Simulation summary

Si–N bond-breaking reaction of Si(NHSiH3)(OH)2-NHSiH3 (a cluster representing silicon nitride) with HF and H3PO4 in water, 3 further explicit waters, etchant at 1 mol/L, its parts already together, associative path
functional: r2SCAN-D4/SMD//B3LYP-D4
remark: this method missed its lab check
Gibbs free energy of the reactant complex relative to the separated reactants at 25 °C: 3.4 kJ mol⁻¹
Gibbs free energy of the first transition state (Si-F bond formation and H transfer) relative to the separated reactants at 25 °C: 29.9 kJ mol⁻¹
Gibbs free energy change for forming the intermediate adduct from the separated reactants at 25 °C: -11.0 kJ mol⁻¹
Gibbs energy at 25 °C of the second transition state, where the silicon–nitrogen bond breaks, referenced to infinitely separated reactants: -3.5 kJ mol⁻¹
G_rel of the product complex (25 °C, reference: infinitely separated reactants): -59.5 kJ mol⁻¹

amorphous mixed oxide of indium, gallium and zinc in the atomic proportions 1:4:1, Ga atom (neighbours O at 1.93, 1.98, 2.00, 2.08 and 2.18 Å; H at 1.63 Å; nearest metal In at 3.12 Å; 1.63 Å from the defect) at interstitial H (charge -1; as H on metal; nearest metals Ga at 1.6 Å, Ga at 1.6 Å, Ga at 2.5 Å, Ga at 3.1 Å and Ga at 3.3 Å)
functional: DFT-r2SCAN
remark: not checked against measurements; a learned potential made the glass; usually not the lowest form at this charge; includes a lasting rearrangement of the glass; without the cell's charged background, about 0.2 eV higher per unit of positive charge; with the core hole its sign may differ
Ga 1s XPS binding energy shift (initial-state approximation) referenced to the mean of all Ga sites in the defect-free film: 0.06 eV
initial-state chemical shift of the Ga 1s XPS binding energy from the same atom's defect-free value: 0.18 eV

CuAl2 (I4/mcm, tetragonal), randomly distributed substitutional Sn on Al sites, 24.8 per 100 lattice sites, or 37% of the Al sites, atoms at rest, averaged over directions
functional: LDA + Kubo-Greenwood on PBEsol geometries
residual (zero-temperature) resistivity: 11.1 micro-ohm cm
specific residual resistivity of the defects ρ_0/c: 0.45 μΩ cm per % of sites

the gas-phase ion-pair formation e⁻ + AlMe2(NMe2) → AlMe2⁻ + NMe2⁺ (rearranged) + e⁻
functional: PBE0-D3(BJ)//ωB97X-D3(BJ)
remark: not checked against measurements
reaction threshold energy from thermochemistry at 0 K: 8.96 eV